Simulation summary

an intermediate of the gas-phase ligand exchange Ta((CH3)3CN)(N(CH3)2)3 + BCl3 → Ta((CH3)3CN)(N(CH3)2)2Cl + BCl2N(CH3)2, singlet, with both the old and the new bonds by ωB97X-D3(BJ) → B-N distance (bond that the reaction forms) 1.53 Å, B-N Mayer bond order (bond that the reaction forms) 0.98